Simulation summary

At the DFT (r2SCAN) level, Y2O2Te (P-3m1) shows a static dielectric constant ε_0 of 14.6. According to DFT (r2SCAN), aluminum orthoborate (P-62c, No. 190) has a static dielectric constant ε_0 of 7.3. According to r2SCAN+U, with HSE06's ε∞, nickel tantalate (P4₂/mnm, No. 136) has a static dielectric constant ε_0 of 29.6. In experiments on NiTa2O6 (P42/mnm), the static permittivity is 25 (ceramic, microwave frequency). According to DFT (r2SCAN), calcium hafnium zirconium sulfide (Ca₂HfZrS₆) (P2₁/c, No. 14) has a static dielectric constant ε_0 of 38.7. According to r2SCAN+U, with HSE06's ε∞, PuWO6 (R-3) has a static dielectric constant ε_0 of 59.0. At the r2SCAN+U, with HSE06's ε∞ level, columbite-type nickel metavanadate (Pbcn, No. 60) shows a static dielectric constant ε_0 of 24.3. According to r2SCAN+rVV10, potassium magnesium telluride (K₂MgTe₂) (Cmc2₁, No. 36) has a static dielectric constant ε_0 of 7.1. At the hybrid DFT (HSE06) level, GeBO₃ (P2₁/c, No. 14) shows a static dielectric constant ε_0 of 4.7.